Computed values

1. wurtzite gallium nitride, Cd–Mn defect pair (Cd_Ga–Mn_Ga), charge +1, spin 1, about Cs symmetry, nucleus: Ga with 4 N at 1.92 to 2.01 Å, 3.22 Å from the atom with the most spin, mean of 2 alike: HSE06 ⁶⁹Ga quadrupole coupling constant 29.0 MHz, EFG asymmetry parameter η 0.24, ∫(ρ↑ − ρ↓) dV over the atom's Voronoi cell 0.009 electrons, integrated s spin density inside the atomic PAW sphere 0.003 electrons, p contribution to the site's PAW-sphere spin magnetisation 0.006 electrons
2. β-gallium oxide [C2/m, no. 12], Ti–O defect pair (Ti_Ga–O_i), charge 0, spin 1/2, on the Ga site with 6 O at a mean 2.00 Å, about C1 symmetry, nucleus: Ga with 5 O at 1.85 to 2.01 Å, 2.01 Å from the atom with the most spin: PBEsol on HSE06 geometries (remark: this charge is never the stable one) ⁶⁹Ga quadrupole coupling constant 20.7 MHz, ∫(ρ↑ − ρ↓) dV over the atom's Voronoi cell -0.006 electrons